Calculated properties

Task: estimate the r2SCAN result for RbAgO2 (space group Cmcm).
Answer: conduction-band density-of-states effective mass 3.3 mₑ, 300 K effective density of conduction-band states N_C 1.5e+20 per cm³, ΔE to next CB 0.00 eV, m_h 3.1 mₑ, effective hole mass for density of states calculations 9.9 mₑ and hole effective density of states (Nv) at 300 K 7.8e+20 per cm³